[r²SCAN] KNa3B16P20 (P-4m2): modulus of rigidity = 50.7 GPa, modulus of elasticity = 128 GPa
[r²SCAN] Cd₅Be₂O₇ (C2, No. 5): modulus of rigidity = 36 GPa, modulus of elasticity = 99 GPa
[r²SCAN] Ni₆IrCu (Fm3̄m, No. 225): modulus of rigidity = 101 GPa, modulus of elasticity = 263 GPa
[r²SCAN] Co₈Ga₇Ge₅ (P3m1, No. 156): modulus of rigidity = 79 GPa, modulus of elasticity = 205 GPa
[r²SCAN] GaAlSb2 (P-4m2): modulus of rigidity = 33 GPa, modulus of elasticity = 83 GPa
[r²SCAN] Hf₃Te₂O₁₂ (Ia3̄d, No. 230): modulus of rigidity = 96 GPa, modulus of elasticity = 242 GPa
[r²SCAN] CsLiBa2TiNb2O10 (C2/m): modulus of rigidity = 42 GPa, modulus of elasticity = 104 GPa
[PBEsol] ScZr₂Pt₂ (I4/mmm, No. 139): modulus of rigidity = 55 GPa, modulus of elasticity = 148 GPa
[r²SCAN] Co2VGa (Fm-3m): modulus of rigidity = 108 GPa, modulus of elasticity = 276 GPa
[r2SCAN+U] V₂O₅ (vanadium pentoxide) (Cc, No. 9): modulus of rigidity = 25 GPa, modulus of elasticity = 60 GPa
[r²SCAN] Zn₁₂InHfTi₄O₇N₁₁ (Pc, No. 7): modulus of rigidity = 51 GPa, modulus of elasticity = 137 GPa
[r²SCAN] ScPt₃ (P6₃/mmc, No. 194): modulus of rigidity = 93 GPa, modulus of elasticity = 245 GPa
[r²SCAN] NiIn₃ (Cmcm, No. 63): modulus of rigidity = 28 GPa, modulus of elasticity = 75 GPa
[r²SCAN] Fe10BeZn (P4/mmm): modulus of rigidity = 50 GPa, modulus of elasticity = 136 GPa
[r2SCAN+rVV10] CO₂ (carbon dioxide) (Cmce, No. 64): modulus of rigidity = 6 GPa, modulus of elasticity = 15 GPa; vs expt.: CO2 (solid, Pa-3): Young's modulus 13.12 GPa (80 K)
[r2SCAN+rVV10] Ba3ZnGa (Cmcm): modulus of rigidity = 12 GPa, modulus of elasticity = 29 GPa